Simulation summary

Q: What does DD-PBE0 on HSE06 geometries give for Ga on Mg's site next to interstitial H in MgO (Fm-3m) (charge +1, spin 1/2, about C4v symmetry, nucleus: Mg with 6 O at 2.08 to 2.12 Å, 4.46 Å from the atom with the most spin, mean of 4 alike) (remark: this charge is never the stable one; the isotropic part lacks core polarization)?
A: The isotropic ²⁵Mg hyperfine coupling a is -2.99 MHz and the axial ²⁵Mg hyperfine coupling b (A∥ = a + 2b) is -0.26 MHz.